Task: estimate the DFT (PBE) result for the (11-20) face of Al1 N2 W1 in P3m1 (7.4 Å thick).
Answer: average DOS within approximately ±0.2 eV of the Fermi level 0.174 states/eV per atom

Task: estimate the DFT (r2SCAN) result for a film, in (100) orientation, of Nb1 O4 Ti1 (~13 Å thick ({110} of the parent tetragonal lattice), outermost O replaced by Se).
Answer: average DOS within approximately ±0.2 eV of the Fermi level 0.352 states/eV per atom, spin polarisation near the Fermi level 40.58 % and maximum site-projected spin moment 0.229 μ_B

Q: What does DFT (r2SCAN) give for an isolated sheet of Ta1 Te4 W1 in Cm (2L)?
A: The average DOS within approximately ±0.2 eV of the Fermi level is 0.468 states/eV per atom.

Task: estimate the optB88-vdW result for Ag2 Li1 in P-3m1.
Answer: average DOS within approximately ±0.2 eV of the Fermi level 0.284 states/eV per atom and ⟨vF⟩ 11.02 10⁵ m/s

Task: estimate the DFT (PBEsol) result for the (100) surface of Zr2Co2In in P4/mbm (3.5 Å film).
Answer: average DOS within approximately ±0.2 eV of the Fermi level 0.782 states/eV per atom

Task: estimate the DFT (r2SCAN) result for the (110) face of Heusler LiAg2In (9.4 Å thick).
Answer: average DOS within approximately ±0.2 eV of the Fermi level 0.310 states/eV per atom

Q: What does DFT (PBEsol) give for the (11-20) face of C1 Ge1 Pb2 in R3m (6.6 Å thick) (remark: doubtful)?
A: The average DOS within approximately ±0.2 eV of the Fermi level is 0.410 states/eV per atom.

Q: What does DFT (LDA) give for the (11-20) surface of WC-type MoN in P-6m2 (5.7 Å film)?
A: The average DOS within approximately ±0.2 eV of the Fermi level is 0.499 states/eV per atom.